Compound & Symmetry & Functional & Result \\
\hline
CaCu$_{4}$As$_{2}$ (calcium copper arsenide) & R$\bar{3}$m & r2SCAN+rVV10 & plasma frequency maximized over polarization directions 3.41 eV; largest minus smallest principal plasma frequency 0.32 eV \\
Pt$_{2}$SbTe$_{2}$ & P6$_{3}$/mmc & r2SCAN+rVV10 & plasma frequency maximized over polarization directions 3.82 eV; mean plasma frequency ω$_{p}$,∥ parallel to the layers 3.82 eV \\
PtIrTe3 & R-3m & r2SCAN+rVV10 & plasma frequency maximized over polarization directions 5.09 eV; mean plasma frequency ω$_{p}$,∥ parallel to the layers 5.09 eV \\
La$_{2}$Os$_{2}$I (lanthanum osmium iodide) & P6$_{3}$/mmc & r2SCAN+rVV10 & plasma frequency maximized over polarization directions 2.50 eV; largest minus smallest principal plasma frequency 1.15 eV \\
CrB-type niobium monoboride & Cmcm & r2SCAN+rVV10 & plasma frequency maximized over polarization directions 5.31 eV; largest minus smallest principal plasma frequency 1.09 eV \\
Ta$_{2}$Te (tantalum telluride) & P4/nmm & r2SCAN+rVV10 & plasma frequency maximized over polarization directions 2.61 eV; mean plasma frequency ω$_{p}$,∥ parallel to the layers 2.61 eV \\
triclinic iridium ditelluride & - & r2SCAN+rVV10 & plasma frequency maximized over polarization directions 4.40 eV; mean plasma frequency ω$_{p}$,∥ parallel to the layers 3.53 eV \\
intermetallic SrHg$_{2}$ & P6/mmm & r2SCAN+rVV10 & plasma frequency maximized over polarization directions 4.95 eV; largest minus smallest principal plasma frequency 0.54 eV \\
Ho$_{2}$CuSb$_{4}$ (holmium copper antimonide) & P4$_{2}$/nmc & r2SCAN+rVV10 & plasma frequency maximized over polarization directions 5.96 eV; largest minus smallest principal plasma frequency 4.36 eV \\
CsIn$_{2}$As$_{2}$ (cesium indium arsenide) & I4/mmm & r2SCAN+rVV10 & plasma frequency maximized over polarization directions 4.54 eV; largest minus smallest principal plasma frequency 3.79 eV \\
MoInSi$_{2}$ (molybdenum indium silicide) & P4/mmm & r2SCAN+rVV10 & plasma frequency maximized over polarization directions 3.83 eV; largest minus smallest principal plasma frequency 2.64 eV \\
Au$_{2}$Ga$_{5}$Sb (gold gallium antimonide) & P$\bar{3}$m1 & r2SCAN+rVV10 & plasma frequency maximized over polarization directions 4.75 eV; largest minus smallest principal plasma frequency 2.81 eV \\